Computed values

Zr<sub>2</sub>PdAu (Fm-3m) | GGA-PBEsol | wavenumber of the lowest-lying optical phonon at the Brillouin zone centre (negative if imaginary): 49.62 cm^-1
HfSn<sub>2</sub>PtS<sub>8</sub> (C2/m), +3% (100) biaxial strain, out-of-plane dimension fixed | HSE | wavenumber of the lowest-lying optical phonon at the Brillouin zone centre (negative if imaginary): 21.14 cm^-1
TePI (P3m1) | r2SCAN+D3(BJ) | wavenumber of the lowest-lying optical phonon at the Brillouin zone centre (negative if imaginary): 78.82 cm^-1
Sn2Si3Ge5 (R3m), +1.5% shear strain between [0001] and [1-100] | GGA-PBEsol | wavenumber of the lowest-lying optical phonon at the Brillouin zone centre (negative if imaginary): 36.00 cm^-1